DFT results

Within r2SCAN, Sn on In's site next to interstitial O in bixbyite In2O3 (space group Ia-3) (in its lowest form at each charge) (remark: the pair may not be bound; not checked against measurements) is found to have a relaxation volume in charge state +2 with the Fermi level at the valence band maximum of 8.9 Å3 and a relaxation volume for q = +2, E_F at the CBM of 19.7 Å3.

Within DD-r2SCAN, a pair made of zinc-site lithium and zinc-site tin in zincite (ZnO) (lowest-energy configuration for each charge state) (remark: not checked against measurements) is found to have a relaxation volume in charge state +1 with the Fermi level at the valence band maximum of 6.7 Å3, a relaxation volume for q = +1, E_F at the CBM of 9.2 Å3, a dE_f/dε_∥ ((001) biaxial strain, tension positive, charge state +1, E_F = E_VBM) of -167 meV/%, a rate of change of the formation energy with uniaxial-stress tensile strain along [100], q = +1, Fermi energy at the valence band edge, lowest value over orientations of -46 meV/% and a max. dE_f/dε over orientations (uniaxial stress ∥ [100], tensile ε > 0, q = +1, E_F = E_VBM) of -45 meV/%.

Within HSE06, Cd on Ga's site next to Cd on Ga's site in wurtzite GaN (space group P63mc) (in its lowest form at each charge) (remark: the spin is unsure; not checked against measurements) is found to have a relaxation volume in charge state +1 with the Fermi level at the valence band maximum of 17.5 Å3, a relaxation volume for q = +1, E_F at the CBM of 23.6 Å3, a dE_f/dε_∥ ((001) biaxial strain, tension positive, charge state +1, E_F = E_VBM) of -348 meV/%, a rate of change of the formation energy with uniaxial-stress tensile strain along [100], q = +1, Fermi energy at the valence band edge, lowest value over orientations of -154 meV/% and a max. dE_f/dε over orientations (uniaxial stress ∥ [100], tensile ε > 0, q = +1, E_F = E_VBM) of -68 meV/%.

Hf on Al's site next to N on O's site in α-Al2O3 (space group R-3c) (in its lowest form at each charge) was studied in DD-r2SCAN (remark: not checked against measurements), where its relaxation volume in charge state +1 with the Fermi level at the valence band maximum equals 12.3 Å3 and its relaxation volume for q = +1, E_F at the CBM equals 20.3 Å3.

A pair made of oxygen-site nitrogen and scandium-site zirconium in cubic Sc2O3 (space group Ia-3) (lowest-energy configuration for each charge state) was studied in DD-r2SCAN (remark: not checked against measurements), where its relaxation volume in charge state -2 with the Fermi level at the valence band maximum equals 9.7 Å3, its relaxation volume for q = -2, E_F at the CBM equals 7.1 Å3, its min. slope of formation energy vs. (001) biaxial tensile strain across orientational variants of the defect, q = -2, E_F = VBM equals -130 meV/%, its biaxial strain coefficient of the defect formation energy ((001) plane, tensile positive), highest value over all orientations, charge state -2, Fermi energy at the valence-band edge equals -127 meV/%, its rate of change of the formation energy with uniaxial-stress tensile strain along [110], q = -2, Fermi energy at the valence band edge, lowest value over orientations equals -85 meV/% and its max. dE_f/dε over orientations (uniaxial stress ∥ [110], tensile ε > 0, q = -2, E_F = E_VBM) equals -13 meV/%.

Within r2SCAN, a pair made of silicon-site arsenic and silicon-site carbon in α-quartz SiO2 (space group P3221) (lowest-energy configuration for each charge state) (remark: not checked against measurements) is found to have a relaxation volume in charge state +1 with the Fermi level at the valence band maximum of -18.6 Å3, a relaxation volume for q = +1, E_F at the CBM of -3.7 Å3, a dE_f/dε_∥ ((001) biaxial strain, tension positive, charge state +1, E_F = E_VBM) of 93 meV/%, a rate of change of the formation energy with uniaxial-stress tensile strain along [100], q = +1, Fermi energy at the valence band edge, lowest value over orientations of 23 meV/% and a max. dE_f/dε over orientations (uniaxial stress ∥ [100], tensile ε > 0, q = +1, E_F = E_VBM) of 71 meV/%.

Within HSEsol, a pair made of gallium-site tin and gallium-site zinc in β-Ga2O3 (space group C2/m) (lowest-energy configuration for each charge state) (remark: not checked against measurements) is found to have a relaxation volume in charge state +1 with the Fermi level at the valence band maximum of 9.2 Å3 and a relaxation volume for q = +1, E_F at the CBM of 16.3 Å3.

Within r2SCAN, a pair made of oxygen-site nitrogen and an aluminum vacancy in rhombohedral LaAlO3 (lowest-energy configuration for each charge state) (remark: rough, as the host's stress is far from linear; the pair may not be bound; not checked against measurements) is found to have a relaxation volume in charge state -3 with the Fermi level at the valence band maximum of 11.0 Å3 and a relaxation volume for q = -3, E_F at the CBM of 13.8 Å3.

Sc on Hf's site next to W on Hf's site in monoclinic HfO2 (space group P21/c) (in its lowest form at each charge) was studied in HSE06 (remark: not checked against measurements), where its relaxation volume of the defect with charge 0 equals -4.7 Å3.

Interstitial Ar in cubic BAs (space group F-43m) (in the lowest form on its migration path) was studied in HSE06 (remark: not checked against measurements), where its relaxation volume of the defect with charge 0 equals 25.8 Å3.

N on O's site next to Si on Zr's site in monoclinic ZrO2 (space group P21/c) (in its lowest form at each charge) was studied in HSE06 (remark: not checked against measurements), where its relaxation volume in charge state +2 with the Fermi level at the valence band maximum equals 2.9 Å3 and its relaxation volume for q = +2, E_F at the CBM equals 1.7 Å3.

A pair made of beryllium-site lithium and a beryllium vacancy in alpha-BeO (lowest-energy structure on the migration pathway) was studied in HSE06 (remark: the pair may not be bound; a rival form or path lies close; not checked against measurements), where its relaxation volume in charge state -3 with the Fermi level at the valence band maximum equals 12.2 Å3 and its relaxation volume for q = -3, E_F at the CBM equals -11.9 Å3.

A pair made of nitrogen at an interstitial site and nitrogen at an interstitial site in 4H-SiC (space group P63mc) (lowest-energy configuration for each charge state) was studied in r2SCAN (remark: not checked against measurements), where its relaxation volume in charge state -2 with the Fermi level at the valence band maximum equals 19.4 Å3, its relaxation volume for q = -2, E_F at the CBM equals 18.7 Å3, its dE_f/dε_∥ ((001) biaxial strain, tension positive, charge state -2, E_F = E_VBM) equals -391 meV/%, its rate of change of the formation energy with uniaxial-stress tensile strain along [100], q = -2, Fermi energy at the valence band edge, lowest value over orientations equals -195 meV/% and its max. dE_f/dε over orientations (uniaxial stress ∥ [100], tensile ε > 0, q = -2, E_F = E_VBM) equals -78 meV/%.